Simulation summary

GaMe3 adsorbed on α-cristobalite SiO2(101) with 4.9 single silanols per nm² (coverage 0.61 per nm², intact) was studied in CCSD(T)-corrected RPA+rSE//r²SCAN+rVV10 (remark: not checked against measurements), where its E_ad (negative values indicate attraction to the surface) equals -0.72 eV.